With r2SCAN, we obtain for BaScMgPt2 (space group I-4m2) a states at the Fermi level per eV per atom of its element (Ba 5d) of 0.45, a states at the Fermi level per eV per atom of its element (Sc 3d) of 0.73 and a states at the Fermi level per eV per atom of its element (Pt 5d) of 0.10. Calculations on YCuAg2 (space group Cmcm) with r2SCAN yield a states at the Fermi level per eV per atom of its element (Y 4d) of 0.94, a states at the Fermi level per eV per atom of its element (Cu 3d) of 0.079 and a states at the Fermi level per eV per atom of its element (Ag 4d) of 0.040. Calculations on La3CuAl (space group C2/m) with r2SCAN yield a resistivity times mean free path along worst axis of 30.2 ×10⁻¹⁶ Ω m². Calculations on Ba3Fe3NbSi2O14 (space group P321) with r²SCAN+U yield an electron density of states mass of 8.9 m_e, an effective density of conduction states at 300 K of 6.6e+20 per cm³, a distance to the next conduction band of its spin of 0.00 eV, a distance to the conduction bottom of the other spin of 0.11 eV, a hole mass of 5.6 m_e and a hole density of states mass of 2.9 m_e. With r²SCAN+SOC, we obtain for Ba2RuO5 (space group I4mm) a valence spin splitting of 5 meV, a valence spin splitting coefficient α of 0.08 eV Å and a conduction spin splitting of 29 meV. Calculations on Sn-119 Moessbauer spectrometry of ZnGa4Sn (space group P6/mmm) with r2SCAN yield an isomer shift against CaSnO3 or SnO2 (Sn) of 3.12 mm/s, a quadrupole splitting (Sn) of -0.44 mm/s, a field gradient Vzz (Sn) of 5.29 ×10²¹ V/m² and a field gradient's asymmetry (Sn) of 0.00. Calculations on Sr2Pt3Ga4Sn (space group P-4m2) with r2SCAN yield an interband ε2 (0.5 eV) of 69, an interband ε2 (0.75 eV) of 38, an interband ε2 (1 eV) of 27, an interband ε2 (1.25 eV) of 29, an interband ε2 (1.5 eV) of 19 and an interband ε2 (2 eV) of 20. Calculations on Na3TaS4 (sodium tetrathiotantalate) (space group Fdd2) with r2SCAN yield a mean Bader charge (Na) of 0.87 e, a mean Bader charge (Ta) of 2.09 e and a mean Bader charge (S) of -1.18 e. With r2SCAN, we obtain for BaPd2Al (space group Pmmn) a volume of 24 Å³ per atom. With r²SCAN+SOC, we obtain for C20H16Cl2O4 (space group P-1) a valence spin splitting of 0.00 meV, a valence spin splitting coefficient α of 0.00 eV Å, a conduction spin splitting of 0.00 meV and a conduction spin splitting coefficient α of 0.00 eV Å. Calculations on Sc3RhIn3Ge2 (space group P-62m) with r2SCAN yield a mean interband ε2 from 800 to 2500 nm of 16. With r2SCAN, we obtain for YMg2Al (space group F-43m) a formation energy of -0.2 eV per atom. With r2SCAN, we obtain for SrLaCuOsO6 (space group P1) an energy above hull of 16 meV/atom, a cohesive energy of 5.67 eV/atom, a density of 7.70 g/cm³ and a formation energy with spin-orbit coupling of -2.190 eV/atom. Calculations on PtAu3Ga2 (space group Cmc21) with r2SCAN yield an electrons per atom (filled shells, Pt 5d) of 9.1, a band centre from the Fermi level (filled shells, Pt 5d) of -3.29 eV, an electrons per atom (filled shells, Au 5d) of 9.6, a band centre from the Fermi level (filled shells, Au 5d) of -4.78 eV, an electrons per atom (filled shells, Ga 4s) of 1.3 and a band centre from the Fermi level (filled shells, Ga 4s) of -6.95 eV. Calculations on Fe3Co (space group P4/nmm) with r2SCAN yield an interband ε2 (3 eV) of 16 and an interband ε2 (5 eV) of 5.3. Calculations on PdAg2Zn9 (space group P-1) with r2SCAN yield an elastic constant (C45) of 2.0 GPa, an elastic constant (C46) of 7.1 GPa and an elastic constant (C56) of -3.0 GPa.